{"compound": "LiOH (anhydrous lithium hydroxide)", "system": "point defect V_H[0] in a sheet, 24-site supercell", "method": "DFT (PBE)", "remark": "doubtful", "CBM depth below vacuum [eV]": 4.47}
{"compound": "CdSnAs₂ (cadmium tin diarsenide)", "space_group": "R-3m, #166", "system": "(11-20) surface, thickness t = 4.0 Å", "method": "optB88-vdW", "CBM depth below vacuum [eV]": 4.07, "measured": "CdSnAs2 (I-42d): electron affinity = 4.9 eV"}
{"compound": "Ga₄AlP₅", "space_group": "Imm2, #44", "system": "(100) surface, thickness t = 7.8 Å", "method": "PBE+D4", "CBM depth below vacuum [eV]": 4.10}
{"compound": "Sb₂Se₃ (antimony(III) selenide)", "space_group": "Pnma, #62", "system": "two-dimensional (2D) nanosheet, layer count 2", "method": "PBE+D3(BJ)", "CBM depth below vacuum [eV]": 4.22, "measured": "Sb2Se3 (Pnma): electron affinity = 4.15 eV"}
{"compound": "Mg₄Se₃Te", "space_group": "Cm, #8", "system": "(010) surface, thickness t = 6.5 Å", "method": "HSE06+D3(BJ)", "CBM depth below vacuum [eV]": 2.96}
{"compound": "CdSe (cadmium(II) selenide)", "system": "(10-10)-oriented slab, roughly 11 Å in thickness, outermost Se sites occupied by S", "method": "HSE06 hybrid DFT", "CBM depth below vacuum [eV]": 4.18}
{"compound": "wurtzite cadmium(II) sulfide", "space_group": "P6₃mc, #186", "system": "(10-10) surface, thickness t = 7.2 Å", "method": "DFT (PBEsol)", "CBM depth below vacuum [eV]": 4.35, "measured": "CdS (P63mc): electron affinity = 4.5 eV (n-type)"}
{"compound": "SiO₂ (silicon dioxide)", "space_group": "C222₁, #20", "system": "(110) surface, thickness t = 4.3 Å", "method": "HSEsol", "CBM depth below vacuum [eV]": 2.33, "measured": "SiO2 (amorphous): electron affinity = 0.9 eV (300 K, approximate)"}